Computed values

| Crystal | Symmetry | System | Method | Remark | Electron effective mass [electron masses] |
|---|---|---|---|---|---|
| C6H7N3O3 | P2_1/c, No. 14 | +1.6% biaxial strain in the (001) plane | HSE06+D3(BJ) | doubtful | 4.98 |
| C6H16Al2Cl4N2 | P-1, No. 2 | - | rVV10 | - | 1.08 |
| K2TiBr4I2 | C2/m, No. 12 | - | PBEsol | doubtful | 1.58 |
| BeCdHgSe3 | P3m1, No. 156 | -1% biaxial strain in the (0001) plane | GLLB-SC | - | 0.09 |
| CrAlF6 | R-3, No. 148 | - | PBEsol | - | 3.47 |
| C13H10N4Te5 | C2, No. 5 | -0.75% biaxial strain in the (010) plane | r2SCAN+D3(BJ) | doubtful | 3.32 |
| normal spinel magnesium orthostannate | Fd-3m, No. 227 | - | PBEsol | - | 0.26 |
| ordered Mg0.4Hg0.6S0.8Se0.2 | Imm2, No. 44 | - | r²SCAN | - | 0.13 |